First-principles data

crystal; system; theory; remark; adsorbate-induced vacuum level shift relative to the adsorbate-free surface [eV]
hydroxylated wurtzite ZnO(0001) with a bridging OH density of 5.6 × 10¹⁴ cm⁻²; adsorbed product of the step O-Sn(iPr)(NMe2)2* + H2O → O-Sn(iPr)(NMe2)(OH)* + HNMe2 (earlier: Sn(iPr)(NMe2)3 binds at O-H and loses NMe2 as HNMe2), coverage 0.92 × 10¹⁴ cm⁻²; r2SCAN on r2SCAN+rVV10 geometries; "the slab has an unscreened polarization field; the product may have lower forms"; 1.17
β-Si3N4(0001) surface with 6.0 NH2 and 6.0 NH groups per nm²; adsorbed product of the step Cr(CO)6 → Cr(CO)5* + CO, coverage 0.67 × 10¹⁴ cm⁻²; r2SCAN on r2SCAN+rVV10 geometries; the product may have lower forms; 1.27
Si(100)(2×1) with 0.5 ML OH and 0.5 ML H paired on each dimer, with OH confined to one side of the row; intact adsorbed NH3, coverage 0.85 × 10¹⁴ cm⁻²; r2SCAN on r2SCAN+rVV10 geometries; the surface is metastable, as it has a lower form; -0.13
hydroxylated monoclinic HfO2(001) surface (7.6 bridging OH/nm²); adsorbed product of the step O-H* + AlMe2Cl → O-AlMeCl* + CH4, coverage 0.95 × 10¹⁴ cm⁻²; r2SCAN on r2SCAN+rVV10 geometries; the product may have lower forms; 0.40
a-SiO2 (4.1 F/nm²); intact adsorbed NH3, coverage 0.69 × 10¹⁴ cm⁻²; r2SCAN on r2SCAN+rVV10 geometries; "one small patch, and a learned potential made the glass; the surface is metastable, as it has a lower form"; -0.82
clean AlN(10-10) slab; reacted trisilylamine (split into H7NSi3 (on N) and 2 × H (on Al)), coverage 1.08 × 10¹⁴ cm⁻²; r2SCAN on r2SCAN+rVV10 geometries; other products may be lower; 0.05
bare α-Al2O3(0001); intact adsorbed TiI4, coverage 0.73 per nm²; r2SCAN on r2SCAN+rVV10 geometries; "partly dissociated, with a bond stretched by over 18%; at best metastable, as a reacted form is lower"; 0.49